crystal  space group  theory  formation enthalpy [eV atom⁻¹]
NbTiSi2  R-3m  PET-MAD-S 1.6 (machine-learned potential)  -0.39
RuPdGe2  Pmn21  r2SCAN meta-GGA  -0.38